First-principles data

crystal & functional & minimum adsorbate–surface P–Co distance [angstrom] & minimum adsorbate–surface P–Al distance [angstrom] & internal P-H bond length of the adsorbate [angstrom] \\
\hline
PH$_{2}$ adsorbed on the Al/Co termination of CoAl(110) & rev-vdW-DF2 & 2.19 & 2.75 & 1.43 \\